Simulation summary

| Formula | System | Functional | Remark | Number of contacts per unit area between film O and electrode Ag atoms [per nm²] | Minimum O(film)–Ag(electrode) interatomic distance d_min [Å] | Average O–Ag contact length (O in the film, Ag in the electrode) [Å] | Number of contacts per unit area between film Zr and electrode Ag atoms [per nm²] | Minimum Zr(film)–Ag(electrode) interatomic distance d_min [Å] | Average Zr–Ag contact length (Zr in the film, Ag in the electrode) [Å] |
|---|---|---|---|---|---|---|---|---|---|
| a shorted capacitor of polar (Pca21) Hf0.5Zr0.5O2 (001) between Ag(110) electrodes | 8 cation planes thick, ordered alloy, fcc Ag strained to fit the film, abrupt single-domain model, polarization counted from cubic fluorite, at the interface that the polarization points toward | r²SCAN+rVV10 | not checked against measurements; the electrode is strained by up to 6.8%; an electrode reconstructed | 3.8 | 2.36 | 2.40 | 13.9 | 2.93 | 3.42 |